ωB97M-V/SMD//B3LYP-D4 predicts that the first transition state of V-O bond breaking in the aqueous etching of V2O5 by H3PO4 (modeled with the VO(OH)2-OVO(OH)2 cluster) (3 further explicit waters, etchant at 1 mol/L, a path on which the metal first binds the new group; at this point: V-O forms) has a V-O Wiberg bond order (bond to the leaving group) of 0.61, an intrinsic atomic orbital charge on the central V of 1.41 e, an intrinsic atomic orbital charge on the leaving O of -0.75 e and a V-O Wiberg bond order (forming bond) of 0.09.